{"compound": "FeGa3La4O12", "space_group": "P-1, #2", "method": "GGA-PBEsol", "modulus of rigidity (Hill average) [GPa]": 79.45, "aggregate Young's modulus Y (VRH) [GPa]": 206.6, "max. atomic spin moment ms [μ_B]": 3.853, "Poisson's ratio (Voigt–Reuss–Hill average)": 0.300, "polycrystalline P-wave velocity [km s⁻¹]": 6.254, "transverse wave speed cT in a polycrystalline solid [km s⁻¹]": 3.343}
{"compound": "InBa2Te4", "space_group": "P2_1/m, #11", "method": "r²SCAN", "V/N [Å^3/atom]": 38.8}
{"compound": "CuRh4Mo", "space_group": "I422, #97", "method": "r²SCAN", "enthalpy of formation [eV per atom]": 0.17}
{"compound": "Rh5HfY4", "space_group": "P4/mmm, #123", "method": "PET-OMat-S (machine-learned potential)", "min. optical phonon freq. at Γ (imag. as negative) [cm⁻¹]": 37.52}
{"compound": "Al5InPSb5", "space_group": "P3m1, #156", "method": "GGA-PBEsol", "V/N [Å^3/atom]": 28.4}
{"compound": "AlZnSbSe", "space_group": "R3m, #160", "method": "MACE-MPA-0 (machine-learned potential)", "enthalpy of formation [eV per atom]": -0.41}
{"compound": "InTl2Br4Cl", "space_group": "I4mm, #107", "method": "HSE", "remark": "doubtful: it relaxed to a cell whose proportions differ from the given one's by over 8%", "V/N [Å^3/atom]": 40.7}
{"compound": "Cu4Sb4Se3STe4", "space_group": "Pm, #6", "system": "(001)-plane biaxial strain: -3%", "method": "MACE-MPA-0+D3(BJ) (machine-learned potential)", "strain-induced change in total energy [meV/atom]": 9.396, "mean in-plane stress (negative in compression) [GPa]": -1.997}